Calculated properties

| compound | space group | theory | result |
|---|---|---|---|
| Sr₂Rh₃As₄ | P4mm | DFT-r2SCAN | bare Drude plasma energy 3.17 eV; minimum unscreened plasma energy over polarizations 0.89 eV; lowest plasmon frequency 14.29 eV; quasi-static Q_LSPR (−ε1/ε2) at 633 nm 0.14; solar absorptance of an opaque sample 47 %; daylight transmittance of a 10 nm film 33 % |
| SrSnSe₂F | P4/nmm | DFT-r2SCAN | bare Drude plasma energy 3.80 eV; minimum unscreened plasma energy over polarizations 0.08 eV; lowest plasmon frequency 3.23 eV; interband transition threshold 1.08 eV; extent of the optically clear region above the plasmon energy 0.00 eV; solar absorptance of an opaque sample 64 % |
| Sr₅Mg₄Ga | P4/mmm | DFT-r2SCAN | bare Drude plasma energy 3.90 eV; minimum unscreened plasma energy over polarizations 3.34 eV; lowest plasmon frequency 9.61 eV; quasi-static Q_LSPR (−ε1/ε2) at 633 nm 0.38; solar absorptance of an opaque sample 34 %; daylight transmittance of a 10 nm film 37 % |
| SrRhBi2 | Cmcm | r2SCAN+rVV10 | bare Drude plasma energy 3.13 eV; minimum unscreened plasma energy over polarizations 2.19 eV; lowest plasmon frequency 13.04 eV; quasi-static Q_LSPR (−ε1/ε2) at 633 nm 0.20; solar absorptance of an opaque sample 46 %; daylight transmittance of a 10 nm film 35 % |
| BaLa₂Mn₂O₇ | I4/mmm | r2SCAN+U | bare Drude plasma energy 2.23 eV; minimum unscreened plasma energy over polarizations 0.27 eV; lowest plasmon frequency 11.69 eV; solar absorptance of an opaque sample 76 %; daylight transmittance of a 10 nm film 84 %; hyperbolic window width 0.63 eV |
| YCu₃Au₂ | P6/mmm | DFT-r2SCAN | bare Drude plasma energy 6.00 eV; minimum unscreened plasma energy over polarizations 4.97 eV; lowest plasmon frequency 5.62 eV; quasi-static Q_LSPR (−ε1/ε2) at 633 nm 0.74; solar absorptance of an opaque sample 31 %; daylight transmittance of a 10 nm film 41 % |
| La₅Mg₄Ag₄ | I4/m | DFT-r2SCAN | bare Drude plasma energy 2.39 eV; minimum unscreened plasma energy over polarizations 2.24 eV; lowest plasmon frequency 10.88 eV; quasi-static Q_LSPR (−ε1/ε2) at 633 nm 0.54; solar absorptance of an opaque sample 36 %; daylight transmittance of a 10 nm film 30 % |
| Zr₅Te₄ | I4/m | DFT-r2SCAN | bare Drude plasma energy 2.49 eV; minimum unscreened plasma energy over polarizations 2.39 eV; lowest plasmon frequency 18.21 eV; quasi-static Q_LSPR (−ε1/ε2) at 633 nm 0.07; solar absorptance of an opaque sample 50 %; daylight transmittance of a 10 nm film 41 % |
| BaPuTi₂O₆ | P4/mmm | r2SCAN+U | bare Drude plasma energy 2.37 eV; lowest plasmon frequency 1.22 eV; extent of the optically clear region above the plasmon energy 0.29 eV; solar absorptance of an opaque sample 77 %; daylight transmittance of a 10 nm film 89 %; ⟨ε2^inter⟩ (800–2500 nm) 2.2 |
| Sc₂InC | R-3m | DFT-r2SCAN | bare Drude plasma energy 3.79 eV; minimum unscreened plasma energy over polarizations 1.16 eV; lowest plasmon frequency 5.51 eV; solar absorptance of an opaque sample 48 %; daylight transmittance of a 10 nm film 33 %; hyperbolic window width 0.05 eV |
| Hf₄C₂PS | P-6m2 | DFT-r2SCAN | bare Drude plasma energy 3.95 eV; minimum unscreened plasma energy over polarizations 2.35 eV; lowest plasmon frequency 20.82 eV; solar absorptance of an opaque sample 50 %; daylight transmittance of a 10 nm film 37 %; hyperbolic window width 0.08 eV |
| CaIrIn2Ga2 | Pmma | DFT-r2SCAN | bare Drude plasma energy 3.60 eV; minimum unscreened plasma energy over polarizations 3.12 eV; lowest plasmon frequency 13.51 eV; solar absorptance of an opaque sample 46 %; daylight transmittance of a 10 nm film 14 %; hyperbolic window width 0.00 eV |
| LaIr₂Ga₂ | P4/nmm | DFT-r2SCAN | bare Drude plasma energy 3.85 eV; minimum unscreened plasma energy over polarizations 3.03 eV; lowest plasmon frequency 13.72 eV; solar absorptance of an opaque sample 43 %; daylight transmittance of a 10 nm film 21 %; hyperbolic window width 0.00 eV |
| MgTaCo4 | F-43m | DFT-r2SCAN | bare Drude plasma energy 3.28 eV; lowest plasmon frequency 16.07 eV; quasi-static Q_LSPR (−ε1/ε2) at 633 nm 0.18; solar absorptance of an opaque sample 37 %; daylight transmittance of a 10 nm film 21 %; ⟨ε2^inter⟩ (800–2500 nm) 54 |
| Li₂PdH₅ | Cmcm | DFT-r2SCAN | bare Drude plasma energy 4.13 eV; minimum unscreened plasma energy over polarizations 0.38 eV; lowest plasmon frequency 3.97 eV; extent of the optically clear region above the plasmon energy 0.75 eV; quasi-static Q_LSPR (−ε1/ε2) at 633 nm 0.04; solar absorptance of an opaque sample 59 % |
| Hf₂MnFe | Fm-3m | DFT-r2SCAN | bare Drude plasma energy 5.45 eV; lowest plasmon frequency 17.88 eV; solar absorptance of an opaque sample 43 %; daylight transmittance of a 10 nm film 40 %; ⟨ε2^inter⟩ (800–2500 nm) 22 |
| Pd₅HgAs | P4/mmm | DFT-r2SCAN | bare Drude plasma energy 5.03 eV; quasi-static Q_LSPR (−ε1/ε2) at 633 nm 0.23; solar absorptance of an opaque sample 38 %; daylight transmittance of a 10 nm film 23 %; hyperbolic window width 0.00 eV; ⟨ε2^inter⟩ (800–2500 nm) 33 |
| Ca₆AgAl | I4/mmm | DFT-r2SCAN | bare Drude plasma energy 3.57 eV; minimum unscreened plasma energy over polarizations 3.49 eV; lowest plasmon frequency 9.70 eV; quasi-static Q_LSPR (−ε1/ε2) at 633 nm 1.9; solar absorptance of an opaque sample 29 %; daylight transmittance of a 10 nm film 62 % |
| Sc2HfPd3Ge3 | Amm2 | DFT-r2SCAN | bare Drude plasma energy 3.06 eV; minimum unscreened plasma energy over polarizations 2.20 eV; lowest plasmon frequency 16.34 eV; solar absorptance of an opaque sample 51 %; daylight transmittance of a 10 nm film 29 %; hyperbolic window width 0.00 eV |
| Hf₃Ni₂Rh | Cmmm | DFT-r2SCAN | bare Drude plasma energy 4.38 eV; minimum unscreened plasma energy over polarizations 3.22 eV; lowest plasmon frequency 14.62 eV; quasi-static Q_LSPR (−ε1/ε2) at 633 nm 0.07; solar absorptance of an opaque sample 42 %; daylight transmittance of a 10 nm film 35 % |
| YMgPdGa | F-43m | DFT-r2SCAN | bare Drude plasma energy 5.60 eV; lowest plasmon frequency 12.44 eV; quasi-static Q_LSPR (−ε1/ε2) at 633 nm 0.48; solar absorptance of an opaque sample 39 %; daylight transmittance of a 10 nm film 46 %; ⟨ε2^inter⟩ (800–2500 nm) 30 |
| CaAgAuSi₂ | I-4m2 | DFT-r2SCAN | bare Drude plasma energy 5.57 eV; minimum unscreened plasma energy over polarizations 5.24 eV; lowest plasmon frequency 14.06 eV; quasi-static Q_LSPR (−ε1/ε2) at 633 nm 0.03; solar absorptance of an opaque sample 45 %; daylight transmittance of a 10 nm film 43 % |
| Li₃CdSi | Cmcm | DFT-r2SCAN | bare Drude plasma energy 4.12 eV; minimum unscreened plasma energy over polarizations 3.43 eV; lowest plasmon frequency 11.32 eV; solar absorptance of an opaque sample 55 %; daylight transmittance of a 10 nm film 39 %; hyperbolic window width 0.00 eV |
| WMo5Rh6 | Cmmm | DFT-r2SCAN | bare Drude plasma energy 7.13 eV; minimum unscreened plasma energy over polarizations 6.82 eV; lowest plasmon frequency 10.03 eV; quasi-static Q_LSPR (−ε1/ε2) at 633 nm 0.10; solar absorptance of an opaque sample 32 %; daylight transmittance of a 10 nm film 9 % |
| SrRh₂Zn₅ | Immm | DFT-r2SCAN | bare Drude plasma energy 4.80 eV; minimum unscreened plasma energy over polarizations 4.35 eV; lowest plasmon frequency 11.17 eV; quasi-static Q_LSPR (−ε1/ε2) at 633 nm 0.86; solar absorptance of an opaque sample 34 %; daylight transmittance of a 10 nm film 35 % |
| MgV₂Ni₉ | P4/mmm | DFT-r2SCAN | bare Drude plasma energy 1.98 eV; minimum unscreened plasma energy over polarizations 1.70 eV; lowest plasmon frequency 11.31 eV; quasi-static Q_LSPR (−ε1/ε2) at 633 nm 0.23; solar absorptance of an opaque sample 32 %; daylight transmittance of a 10 nm film 10 % |
| TaNiIr | P63/mmc | DFT-r2SCAN | bare Drude plasma energy 2.97 eV; minimum unscreened plasma energy over polarizations 2.54 eV; lowest plasmon frequency 10.95 eV; solar absorptance of an opaque sample 46 %; daylight transmittance of a 10 nm film 26 %; hyperbolic window width 0.00 eV |
| SrRh₅Sb₃ | Cmcm | DFT-r2SCAN | bare Drude plasma energy 2.20 eV; minimum unscreened plasma energy over polarizations 1.67 eV; lowest plasmon frequency 14.39 eV; quasi-static Q_LSPR (−ε1/ε2) at 633 nm 0.20; solar absorptance of an opaque sample 44 %; daylight transmittance of a 10 nm film 28 % |
| Sr2MgSn6 | P-3m1 | DFT-r2SCAN | bare Drude plasma energy 4.96 eV; minimum unscreened plasma energy over polarizations 3.29 eV; lowest plasmon frequency 12.18 eV; quasi-static Q_LSPR (−ε1/ε2) at 633 nm 0.20; solar absorptance of an opaque sample 36 %; daylight transmittance of a 10 nm film 21 % |
| ScVRu₂ | P4/mmm | DFT-r2SCAN | bare Drude plasma energy 4.83 eV; minimum unscreened plasma energy over polarizations 4.61 eV; lowest plasmon frequency 11.06 eV; solar absorptance of an opaque sample 38 %; daylight transmittance of a 10 nm film 9 %; hyperbolic window width 0.00 eV |
| NbV₂Ga | P4/mmm | DFT-r2SCAN | bare Drude plasma energy 2.68 eV; minimum unscreened plasma energy over polarizations 2.36 eV; lowest plasmon frequency 19.21 eV; solar absorptance of an opaque sample 43 %; daylight transmittance of a 10 nm film 15 %; hyperbolic window width 0.00 eV |
| HfVCAs | P-3m1 | DFT-r2SCAN | bare Drude plasma energy 3.21 eV; lowest plasmon frequency 21.27 eV; quasi-static Q_LSPR (−ε1/ε2) at 633 nm 0.02; solar absorptance of an opaque sample 45 %; daylight transmittance of a 10 nm film 27 %; hyperbolic window width 0.00 eV |